First-principles data

Compound & Space group & Case & Theory & Result & experiment \\
\hline
monoclinic HgI$_{4}$SnTl$_{2}$ & C2/m & - & r2SCAN+SOC & calculated electronic band gap 1.53 eV & - \\
hexagonal diamond Si & P6$_{3}$/mmc & -0.5% uniaxial strain along [0001] & rSCAN & calculated minimum direct energy gap 1.155 eV & unstrained Si (Fd-3m): smallest direct gap = 3.5 eV (approximate value) \\